Calculated properties

transition-state theory on HSE06-D3(BJ)//r²SCAN+rVV10 gives the reaction O-H* + Mo(cht)(CO)3 → O-Mo(CO)3(cht·H)* (Mo(cht)(CO)3 = tricarbonyl(cycloheptatriene)molybdenum) at a full inhibitor layer of trimethoxy(propyl)silane (bound by Si(nPr)(OMe)3 + H* → SiC5H13O2* + CH4O; 2.8 per nm²) on OH-terminated amorphous SiO2 (4.1 OH nm⁻²) (lateral cell area 1.45 nm², under 10 Pa of gas) (remark: not checked against measurements; from a constrained structure, not a true saddle; one patch of a glass that a learned potential made; the slab has a lower form; with estimated vibrations) a log10 of the rate constant of the reaction from the adsorbed state in s⁻¹ (250 °C) of -16.5.